DFT results

Task: estimate the HISS result for trivalent Si center back-bonded to two Si atoms and one O atom near the Si(001)/SiO2 interface (1.2 Å into the Si from interface 1, total charge 0, reaction: Si-H → bare Si + H on a nearby anion) (remark: one path at one site in one model; the same calculation in HSE06 missed its lab check).
Answer: activation energy of the forward reaction 3.42 eV

Task: estimate the optB88-vdW//rev-vdW-DF2 result for H loss from SiH3N(CH3)2* to give SiH2N(CH3)2* and H* on the Si-terminated (112) facet of tetragonal-phase WSi2 already carrying 6.4 Br adatoms per nm² (1.24 nm² cell) (remark: the same calculation in rev-vdW-DF2 missed its lab check on clean surfaces' barriers; the layer has a lower arrangement that the search missed; the surface itself rearranges; the layer rearranges into a higher form than its reference, and a lower one may exist; DFT didn't follow the whole path).
Answer: saddle-point energy with respect to the gaseous reactant 0.62 eV

Q: What does LAK on r2SCAN geometries give for an H atom (neighbours Ga at 1.63 Å (which has 3 O), Ga at 1.82 Å (4 O); nearest O at 2.50 and 2.70 Å) at an O vacancy holding one H (charge +1; as H on metal; the missing O was bonded to 3 Ga and 1 Zn; nearest metals Ga at 1.8 Å, Ga at 2.0 Å, Ga at 2.4 Å, Zn at 2.6 Å and Ga at 3.6 Å) in amorphous oxide with a metal composition of In:Ga:Zn = 1:4:1 (remark: such values missed their lab check, which had only other elements; a learned potential made the glass)?
A: The NQCC C_Q for ²H is 0.088 MHz and the EFG tensor asymmetry is 0.21.

Q: What does r2SCAN+rVV10 give for Ru(EtCp)2 adsorbed on bare hexagonal La2O3(0001) (coverage 0.83 per nm², intact) (remark: not checked against measurements)?
A: The ΔE_ads (negative means binding) is -0.96 eV.